Simulation summary

At the PBEsol on HSE06 geometries level, S at the O position in magnesia (space group Fm-3m) (charge +1, spin 1/2, about D2h symmetry) shows a N↑ − N↓ summed over all Mg atoms of 0.03 electrons, a N↑ − N↓ summed over all O atoms of 0.62 electrons and a N↑ − N↓ summed over all S atoms of 0.34 electrons.